Computed values

r2SCAN predicts that ZrIrCuSn in F$\bar{4}$3m has a calculated direct band gap of 1.02 eV.
r2SCAN predicts that an AcInSi(101) slab in Imma has a WF of 2.47 eV.
r2SCAN gives strained H/Ge$_{2}$/CH₃ (ε = +2.2%, sheet electron density n$_{s}$ = 7.5×10¹² cm⁻²) a Stark shift of E$_{g}$ of -19 meV, a gate bias (V$_{G}$) of 1.13 V and a capacitance-equivalent oxide thickness of 2.19 nm.
r2SCAN predicts that half-Heusler FeTiTe has a magnetic moment per atom of 0.00 μB per atom.
r2SCAN+rVV10 gives In$_{3}$SnBr$_{5}$ in P2$_{1}$/m a calculated E$_{gap}$ of 1.27 eV.
HSE06+D3 predicts that TlBi$_{4}$O$_{4}$Cl$_{7}$ in C222$_{1}$ has an enthalpy of formation of -1.21 eV per atom.
HSE06 gives LiCdAlF6 in P-31c a calculated direct band gap of 7.57 eV.
PBEsol rigid separation predicts that TaC electrode on a HfO$_{2}$/SiO$_{2}$ bilayer (2.75 nm/0.5 nm) with an oxygen plane containing 3 nitrogen and a contact plane containing 1 niobium and 3 ruthenium has an ideal work of separation of 5.88 J/m2.
r2SCAN+rVV10 predicts that the (001) surface of GaCl in C2/m has an electron affinity (semilocal DFT) of 4.11 eV and a depth of the valence band maximum below the vacuum level in semilocal DFT of 4.82 eV.
PBEsol predicts that GaN: GaN with 3 N removed, in charge state +2, structure 9d70f3 has an energy relative to the initial configuration of -0.37 eV.
PBE predicts that CsPt$_{4}$Ge$_{4}$ in I4/m has a D$_{calc}$ of 10.47 g cm⁻³, a formation energy with respect to competing phases of -31 meV/atom, a cohesive energy per atom of 4.64 eV per atom and a total density of states (TDOS) at E$_{F}$ of 0.17 per eV per atom.
r2SCAN+rVV10 gives the (110) surface of PdTl2 in I4/mcm a surface energy γ of 0.73 J/m2.
HSE06+D3 gives MgSnI$_{4}$ in C2/m a calculated direct band gap of 2.72 eV, a D$_{calc}$ of 5.03 g cm⁻³ and a formation energy with respect to competing phases of 21 meV/atom.
r2SCAN predicts that a ZrCu$_{2}$Zn(211) slab in Fm$\bar{3}$m has a surface energy γ of 1.85 J/m2.
r2SCAN gives BaNi$_{2}$Si$_{2}$ in I4/mmm a magnetic moment per atom of 0.00 μB per atom.
HSE06 trap levels in multiphonon rate equations with Poisson's equation predicts that 3.2 nm HfO$_{2}$/1.4 nm SiO$_{2}$ stack with 4-fold coordinated fluorine next to yttrium in the HfO$_{2}$ has a log₁₀ ΔV$_{GS}$(th) (mV) of -0.913.
HSE06 gives Cs2ZnO2 in I4/mmm a calculated direct band gap of 3.52 eV.
r2SCAN gives CoPt4CuAl2 in P4/mmm a D$_{calc}$ of 14.37 g cm⁻³, a formation energy with respect to competing phases of 22 meV/atom, a cohesive energy per atom of 5.51 eV per atom and a total density of states (TDOS) at E$_{F}$ of 0.32 per eV per atom.
HSE06+D3 predicts that Tl$_{2}$ZnSe$_{2}$ in P$\bar{4}$m2 has a calculated direct band gap of 1.65 eV, a D$_{calc}$ of 8.13 g cm⁻³ and a formation energy with respect to competing phases of 70 meV/atom.
the study of a defect in HSE06 (on r2SCAN+rVV10's structures) predicts that interstitial H in BiSb3Se6 in Pmc21 has a donor level below the CBM (HSE06) of 0.39 eV, a HSE06 acceptor ionisation energy of the defect, measured from the top of the valence band of 1.00 eV and a HSE06 ionization energy of the deepest defect level, measured from the nearer band edge of 0.39 eV.
r2SCAN gives alpha-CaSiO$_{3}$ in C2/c a magnetic moment per atom of 0.00 μB per atom.
r2SCAN+rVV10 gives a Ba$_{3}$Si$_{4}$H$_{2}$(0001) slab in R$\bar{3}$m a surface energy γ of 0.43 J/m2.
When BaFeO3 (perovskite type) is measured, the density is 6.303 g/cm³ (X-ray cell volume). r2SCAN gives cubic BaFeO3 in Pm-3m a D$_{calc}$ of 6.55 g cm⁻³, a formation energy with respect to competing phases of 67 meV/atom, a cohesive energy per atom of 5.24 eV per atom and a total density of states (TDOS) at E$_{F}$ of 0.11 per eV per atom.
a learned potential, on slabs that it relaxed and DFT didn't predicts that Ag$_{2}$CoO$_{2}$ in P$\bar{3}$m1 (face: (0 0 1)) has an area-weighted surface energy of the Wulff shape (MLIP-relaxed slabs, no DFT relaxation) of 1.40 J/m2, an area fraction of the dominant facet family in the Wulff shape (MLIP-relaxed slabs, no DFT relaxation) of 44 %, an equilibrium morphology flatness from MLFF-optimised slabs without DFT re-optimisation of 1, an equilibrium crystal shape (ECS) elongation from MLFF-relaxed slabs without DFT relaxation of 1.03, an equilibrium morphology sphericity (slabs optimised by ML potential, not by DFT) of 0.91 and an area fraction of {001} facets in the Wulff shape (MLIP-relaxed slabs, no DFT relaxation) of 19 %.